DFT results

r2SCAN+rVV10 run on Cu lattice-matched in-plane to an Au(110) substrate (remark: this method missed its lab check on wetting; two layers have merged into one denser, buckled layer; a form with a torn or sheared substrate is lower) finished: energy per atom to add monolayer 2 from the unstrained bulk metal = 0.51 eV
DFT (PBEsol) run on pseudomorphic lead on a bare TaC (100) surface (remark: the same calculation in r2SCAN+rVV10 missed its lab check on wetting; a layer relaxed to another structure in this method) finished: energy per atom to add monolayer 2 from the unstrained bulk metal = 0.14 eV, energy per atom to add monolayer 3 from the unstrained bulk metal = 0.08 eV
r2SCAN+rVV10 run on Mo lattice-matched in-plane to an V(110) substrate (remark: this method missed its lab check on wetting; the slab's magnetism may be an artefact) finished: energy per atom to add monolayer 2 from the unstrained bulk metal = 0.29 eV, energy per atom to add monolayer 3 from the unstrained bulk metal = 0.19 eV
RPBE run on Co lattice-matched in-plane to an Pd(110) substrate (remark: the same calculation in r2SCAN+rVV10 missed its lab check on wetting; the slab's magnetism may be an artefact) finished: energy per atom to add monolayer 2 from the unstrained bulk metal = 0.57 eV, energy per atom to bury the first monolayer under the substrate's top layer = -0.17 eV